At the PET-OMat-S+D3(BJ) (machine-learned potential) level, gallium(III) antimonide (-1.5% (110) biaxial strain) shows a strain energy of 4.227 meV/atom and a ⟨σ∥⟩ (tension positive) of -1.615 GPa.

At the r2SCAN level, ZnIn2SnN4 [I-4] (+2.25% shear strain between [100] and [001]) shows a strain energy of 2.126 meV/atom and a τ of 2.084 GPa.